Calculated properties

We ran r²SCAN on the Cl-Cl pair (Cl_Se–Cl_Se) in 2H-WSe2 (2H polytype, at the measured lattice, charge 0, atom: Cl with 3 W at 2.52 to 2.53 Å and 6 Se at 3.24 to 3.25 Å, part of the defect) and found that its ground-state partial charge on chlorine from Bader analysis is -0.54 e.
When a Cl atom (in Cl4W; bonded to W, and to Ru of the surface; one of 3 alike) of the adsorbed product of the step WCl5 → WCl4* + Cl* on bare Ru(0001) (coverage 0.99 per nm²) is calculated with r2SCAN on r2SCAN+rVV10 geometries (remark: the product may have lower forms), the Bader effective charge of chlorine in the ground state is -0.51 e, the Bader charge of Cl with the core hole (hole charge included) is -0.02 e, the adsorbate Bader electron gain in the core-hole state (overstates charge transfer) is 0.75 and the range of initial-state Cl 2p3/2 core-level shifts among like atoms (max − min) is 0.36 eV.
When a Cl atom (bonded to Mo; Cl-Mo 2.30 Å; one of 2 alike) of intact adsorbed MoOCl4 on dried amorphous SiO2, with strained, exposed Si and 1.4 free OH per nm² (coverage 0.69 per nm²) is calculated with r2SCAN on r2SCAN+rVV10 geometries (remark: one small patch, and a learned potential made the glass; the surface is metastable, as it has a lower form; at best metastable, as a reacted form is lower; less sure, as electrons probably drifted into a level that the hole pulls down), the Bader charge of Cl with the core hole (hole charge included) is 0.11 e and the adsorbate Bader electron gain in the core-hole state (overstates charge transfer) is 0.18.
We ran r2SCAN on r2SCAN+rVV10 geometries on a Cl atom (bonded to Ta) of intact adsorbed TaCl5 on clean NiAl(110) slab (surface coverage 1.08 nm⁻²) (remark: a charge-transfer final state, so the main line may lie higher) and found that its Bader charge of Cl with the core hole (hole charge included) is 0.02 e and its adsorbate Bader electron gain in the core-hole state (overstates charge transfer) is 0.87.
We ran r2SCAN on r2SCAN+rVV10 geometries on a Cl atom (bonded to Si of the surface; one of 3 alike) of reacted PCl3 (split into P (on Si) and 3 × Cl (on Si)) on clean Si(100)-p(2×2) surface with asymmetric dimers (surface coverage 0.85 nm⁻²) (remark: other products may be lower) and found that its Bader effective charge of chlorine in the ground state is -0.75 e, its Bader charge of Cl with the core hole (hole charge included) is -0.02 e, its adsorbate Bader electron gain in the core-hole state (overstates charge transfer) is 0.25 and its range of initial-state Cl 2p3/2 core-level shifts among like atoms (max − min) is 0.12 eV.
When a Cl atom (bonded to 3 Cu of the surface; one of 2 alike) of reacted CCl4 (split into CCl2 (on Cu) and 2 × Cl (on Cu)) on bare Cu(111) surface (surface coverage 1.14 nm⁻²) is calculated with r2SCAN on r2SCAN+rVV10 geometries (remark: other products may be lower), the Bader effective charge of chlorine in the ground state is -0.54 e, the Bader charge of Cl with the core hole (hole charge included) is -0.02 e and the adsorbate Bader electron gain in the core-hole state (overstates charge transfer) is 0.60.
When a Cl atom (in ClMoO2; bonded to Mo) of the adsorbed product of the step O-H* + MoO2Cl2 → O-MoO2Cl* + HCl on hydroxylated bixbyite Y2O3(111) substrate with 3.1 × 10¹⁴ bridging OH groups/cm² (surface coverage 0.52 nm⁻²) is calculated with r2SCAN on r2SCAN+rVV10 geometries (remark: the product may have lower forms; less sure, as electrons probably drifted into a level that the hole pulls down), the Bader charge of Cl with the core hole (hole charge included) is 0.13 e and the adsorbate Bader electron gain in the core-hole state (overstates charge transfer) is 0.30.
When a Cl atom (in Cl4Ta; bonded to Ta; accepting an H bond from O; one of 2 alike) of reacted TaCl5 (split into Cl4Ta (on In and O) and Cl (on Ga)) on amorphous InGaZnO4 with 6.9 OH per nm² (coverage 0.86 per nm²) is calculated with r2SCAN on r2SCAN+rVV10 geometries (remark: one small patch, and a learned potential made the glass; the surface is metastable, as it has a lower form; other products may be lower), the Bader effective charge of chlorine in the ground state is -0.60 e, the Bader charge of Cl with the core hole (hole charge included) is 0.07 e, the adsorbate Bader electron gain in the core-hole state (overstates charge transfer) is 0.23 and the range of initial-state Cl 2p3/2 core-level shifts among like atoms (max − min) is 0.12 eV.
When a Cl atom (bonded to B; accepting an H bond from O; one of 3 alike) of intact adsorbed BCl3 on (111)-oriented TiN with O on every N site of the next growth layer and H attached to one of every three such O atoms (surface coverage 1.08 nm⁻²) is calculated with r2SCAN on r2SCAN+rVV10 geometries (remark: an idealized termination), the Bader effective charge of chlorine in the ground state is -0.68 e, the Bader charge of Cl with the core hole (hole charge included) is 0.02 e and the adsorbate Bader electron gain in the core-hole state (overstates charge transfer) is 0.27.
We ran r2SCAN on r2SCAN+rVV10 geometries on a Cl atom (bonded to Hf of the surface) of the adsorbed product of the step HfCl4 → HfCl3* + Cl* on clean (-111) face of HfO2 in the monoclinic phase (surface coverage 0.76 nm⁻²) (remark: the product may have lower forms) and found that its Bader effective charge of chlorine in the ground state is -0.67 e, its Bader charge of Cl with the core hole (hole charge included) is 0.07 e and its adsorbate Bader electron gain in the core-hole state (overstates charge transfer) is 0.22.
When a Cl atom (bonded to Si, and to Mo of the surface) of intact adsorbed SiH2Cl2 on bare Mo(110) (coverage 0.89 per nm²) is calculated with r2SCAN on r2SCAN+rVV10 geometries (remark: at best metastable, as a reacted form is lower), the Bader effective charge of chlorine in the ground state is -0.71 e, the Bader charge of Cl with the core hole (hole charge included) is -0.10 e and the adsorbate Bader electron gain in the core-hole state (overstates charge transfer) is 0.61.
We ran r2SCAN on r2SCAN+rVV10 geometries on a Cl atom (in Cl4W; bonded to W; one of 2 alike) of reacted WCl6 (split into Cl4W (on Ni and Si) and 2 × Cl (on Si)) on bare NiSi (010) substrate (Pnma axes, b < a, c) (surface coverage 0.89 nm⁻²) (remark: the thin slab distorts; the surface is metastable, as it has a lower form; other products may be lower) and found that its Bader effective charge of chlorine in the ground state is -0.53 e, its Bader charge of Cl with the core hole (hole charge included) is 0.00 e, its adsorbate Bader electron gain in the core-hole state (overstates charge transfer) is 0.80 and its range of initial-state Cl 2p3/2 core-level shifts among like atoms (max − min) is 0.30 eV.
When a Cl atom (bonded to 3 Ir of the surface) of the adsorbed product of the step TaCl5 → TaCl4* + Cl* on bare Ir(111) surface (surface coverage 0.98 nm⁻²) is calculated with r2SCAN on r2SCAN+rVV10 geometries (remark: the product may have lower forms), the Bader effective charge of chlorine in the ground state is -0.36 e, the Bader charge of Cl with the core hole (hole charge included) is 0.01 e and the adsorbate Bader electron gain in the core-hole state (overstates charge transfer) is 0.69.
When the V_Mo–Cl complex in Mo3Al (Pm-3n) (3 Al and 6 Mo around the chlorine atom) is calculated with r²SCAN, the Cl Bader charge is -0.98 e and the volume of the Cl atom's Bader basin is 16.1 Å3.
When a Cl atom (in Cl3Hf; bonded to Hf, and to Zr of the surface; accepting an H bond from O) of the adsorbed product of the step O-H* + HfCl4 → O-HfCl3* + HCl on hydroxylated (-111) surface of monoclinic ZrO2 with 4.5 bridging OH groups per nm² (surface coverage 0.75 nm⁻²) is calculated with r2SCAN on r2SCAN+rVV10 geometries (remark: the product may have lower forms), the Bader effective charge of chlorine in the ground state is -0.68 e, the Bader charge of Cl with the core hole (hole charge included) is 0.04 e and the adsorbate Bader electron gain in the core-hole state (overstates charge transfer) is 0.24.
When a Cl atom (bonded to Si and Co of the surface) of reacted GeCl4 (split into Cl3Ge (on Co and Si) and Cl (on Co and Si)) on bare CoSi2(111), ending in a Si-Co-Si trilayer (coverage 0.91 per nm²) is calculated with r2SCAN on r2SCAN+rVV10 geometries (remark: other products may be lower), the Bader effective charge of chlorine in the ground state is -0.66 e, the Bader charge of Cl with the core hole (hole charge included) is -0.08 e and the adsorbate Bader electron gain in the core-hole state (overstates charge transfer) is 0.49.